Calculated properties

According to DFT-PBEsol, burnt lime ((111)-plane biaxial strain: +1.6%) has an elastic strain energy of 5.145 meV atom⁻¹ and a mean biaxial stress (tension positive) of 3.720 GPa. According to DFT (r2SCAN), trigonal NbTaZr (space group P3m1) has a density of states within about 0.2 eV of the Fermi energy of 1.314 states/eV per atom, a Fermi-surface average of v$_{F}$ of 3.014 10⁵ m/s, a direction-averaged Drude plasma frequency of 4.954 eV, an ω$_{p}$ (basal plane) of 4.424 eV, a free-carrier plasma energy in the c direction of 5.873 eV and a direction-averaged resistivity scaling figure of merit (ρ$_{0λ}$) of 8.268 10⁻¹⁶ Ω m². At the DFT-PBEsol level, Ag2SnSb (space group R3m) shows a volume of 23.4 Å3/atom. At the DFT-PBEsol level, tetragonal Be$_{2}$RaP$_{2}$ (space group I4/mmm) shows a calculated band gap of 0.25 eV.